We ran hybrid DFT (HSE06) on scheelite CaWO4 and found that its calculated E_g^dir is 5.711 eV.
When K2Ag2ZrSe4 in #12 is calculated with r²SCANh, the calculated E_g^dir is 0.875 eV.
We ran revM06 on YRhH6 in #166 and found that its calculated E_g^dir is 4.765 eV.
When BaVSbO6 in #149 is calculated with GW (G0W0 from r²SCAN), the calculated E_g^dir is 3.372 eV.
When GaAsS4 in #82 is calculated with TASK, the calculated E_g^dir is 2.875 eV.
When K2TlVSe4 in #121 (at 1 GPa) is calculated with r²SCAN+D3(BJ), the calculated E_g^dir is 1.463 eV.
We ran hybrid DFT (HSE06) on YAgSe2 in #156 (in the YAgS2 lattice) and found that its calculated E_g^dir is 2.919 eV.
We ran HSE12 on RbMgInF4 in #107 and found that its calculated E_g^dir is 4.433 eV.
We ran HSEsol on NaYSeTe in #24 (biaxially strained by +1.6% in the (001) plane) and found that its calculated E_g^dir is 3.014 eV.
When LiZnPSe4 in #82 (in the LiZnPS4 lattice) is calculated with r²SCAN0, the calculated E_g^dir is 3.752 eV.
When Ca2AuN in #160 (in the Sr2AuN lattice) is calculated with WC, the calculated E_g^dir is 0.743 eV.
We ran HSEsol on Mg2Ga2Se5 in P-3m1 (on the lattice of Mg2Al2Se5) and found that its calculated E_g^dir is 1.374 eV.